Simulation summary

Compound, Symmetry, Case, Functional, Remark, ²⁷Al Fermi contact coupling A_iso [MHz], ²⁷Al dipolar hyperfine coupling b (A_∥ = a_iso + 2b) [MHz]
wurtzite AlN, P63mc, "Hf on Al's site next to Si on Al's site, charge -1, spin 1/2, about Cs symmetry, nucleus: Al with 4 N at 1.86 to 1.89 Å, 3.36 Å from the atom with the most spin, mean of 2 alike", DD-PBE0 on HSE06 geometries, the isotropic part lacks core polarization, 25.3, 1.42
α-Al2O3, R-3c, "Ir on Al's site, charge -1, spin 1/2, about C1 symmetry, nucleus: Al with 6 O at 1.82 to 2.03 Å, 2.75 Å from the atom with the most spin", HSE06 hybrid DFT, the isotropic part lacks core polarization, -5.62, 0.74